Calculated properties

gold(I) bromide (AuBr) in P4_2/ncm, No. 138, 197Au Mössbauer resonance | r²SCAN+rVV10 | quadrupole splitting (QS) at the Au site: -2.61 mm/s | electric field gradient (EFG) Vzz at gold nuclei: -23.8 ×10²¹ V/m² | asymmetry parameter η of the Au EFG tensor: 0.44
MgPtAu2 in I-4m2, No. 119 | r2SCAN | electric field gradient (EFG) Vzz at platinum nuclei: 11.0 ×10²¹ V/m² | asymmetry parameter η of the Pt EFG tensor: 0.00
NiAs2O in C2/m, No. 12 | r2SCAN | average Bader volume of Ni: 10.2 Å^3 | average Bader volume of As: 22.1 Å^3 | average Bader volume of O: 12.7 Å^3
Y3Mg3PtGa2 in P-62m, No. 189 | r2SCAN | electric field gradient (EFG) Vzz at platinum nuclei: 3.50 ×10²¹ V/m² | asymmetry parameter η of the Pt EFG tensor: 0.00
rock-salt barium selenide in Fm-3m, No. 225, N_Se | r²SCAN+rVV10 with HSE06 band edges | number of unpaired electrons in the +3 charge state: 2
BaAg2PdF6 in C2/m, No. 12, H_i, optimal growth conditions for forming the defect | r²SCAN with HSE06 band edges | ΔEf(q = +1) with the Fermi energy at the VBM: -0.68 eV
CsNbS3 in P2_1/m, No. 11 | r²SCAN+rVV10 shifted to the HSE06 gap | absorption threshold for vertical transitions at α = 10 μm⁻¹: 2.09 eV | α_dir(589 nm): 11 per μm
calcium nickel nitride (CaNiN) in P4_2/mmc, No. 131 | r2SCAN | plasma energy: 0.41 eV | root mean square (RMS) electron velocity on the Fermi surface: 1.83 ×10⁵ m/s | figure of merit ρ0λ: 620 ×10⁻¹⁶ Ω m² | lowest Drude plasma frequency: 0.38 eV | largest principal value of ωp: 0.42 eV | ρ0λ along the best axis: 555 ×10⁻¹⁶ Ω m²